formula, space group, system, functional, remark, result
ordered Sr₂Ir₂GaSi₀.₅Ge₀.₅, "I4mm, No. 107", -, SCAN, -, density of states within about 0.4 eV of the Fermi level 0.449 states/eV per atom
Ca2Ir4NiP3, P-4m2, -, BEEF-vdW, -, density of states within about 0.4 eV of the Fermi level 0.550 states/eV per atom
ordered Sn₀.₂Ge₀.₆Si₀.₂, "P1, No. 1", "neutral Sn-on-Ge antisite defect (Sn(Ge)) (next to 1 Si and 3 Sn), 30-atom cell, from the pure elements", PET-OMat-S (machine-learned potential), -, defect formation energy 0.51 eV
Ge₂Sc, "Cmcm, No. 63", "(001) surface, 5.7 Å film", HISS, -, work function 3.91 eV
Cu₂GeHgS₃Te, "Cm, No. 8", -, r²SCAN, -, density 5.906 g/cm³; mean distance to the nearest neighbour 2.353 Å; lattice constant a 8.058 Å; lattice constant b 8.016 Å; lattice constant c 6.687 Å; β of the conventional cell 125.7 °
Ga₃Mg₂Ni, -, "(010)-oriented film, about 8 Å thick (on the ordered crystal's own axes)", vdW-DF2, doubtful, density of states within about 0.2 eV of the Fermi level 0.387 states/eV per atom
C₂Hf₈N₃, "C2/m, No. 12", "neutral N vacancy (V(N)) (site 1 of 2), 26-atom cell, from the pure elements", SevenNet-l3i5 (machine-learned potential), -, defect formation energy 3.52 eV
Ca₆GePd₂, "P6̄2m, No. 189", "(101̄0) surface, 20.1 Å film", GGA-PBEsol, -, work function 2.76 eV
AgAl₄Au₃S₂Te₆, "P1, No. 1", -, HSE, doubtful: it includes the strain energy of another functional's geometry, energy of mixing from Ag2Al2STe3 and Au2Al2STe3 in the P1 structure -4.559 meV/atom
Co₂Fe₂Ni, "I4mm, No. 107", -, PBEsol+DMFT, -, largest lasting moment of a d shell in the paramagnet 2.027 μB; largest instantaneous moment of a d shell 2.497 μB
Pb₃Se₂Sn₂Te₃, "C2/m, No. 12", "(100) surface, 6.4 Å film", HSE12, -, calculated smallest direct gap 0.638 eV
Hf3Zn2In, P4/mmm, -, r²SCAN, -, density of states within about 0.2 eV of the Fermi level 0.728 states/eV per atom
CdCo₂F₆, "P3̄1m, No. 162", "Al substitutional on Co (Al(Co)), 1 in 6", HSE12s, "doubtful: the moment doesn't fit the electron count, so bands are partly filled on this k-mesh", calculated widest gap near the Fermi level 4.618 eV; calculated gap between filled and empty levels 0.000 eV; net spin moment of the cell 15.74 μB; largest spin moment on one atom 2.834 μB
AuBrCa₂O₂, "R3̄m, No. 166", "(112̄0) surface, 9.4 Å film", GGA-PBEsol, -, surface energy 0.71 J/m²
sulvanite-type Cu₃Se₄V, -, -, GGA-PBEsol, -, energy of formation -0.46 eV per atom
ordered In₀.₂Ga₀.₈P₀.₈As₀.₂, "R3m, No. 160", -, HSE, -, calculated smallest direct gap 1.772 eV